Q: What does DFT-HSE06 give for Cd₂Zn₅S₅Se₂ (space group #160) (remark: doubtful: it includes the strain energy of another functional's geometry)?
A: The formation energy is -0.87 eV atom⁻¹.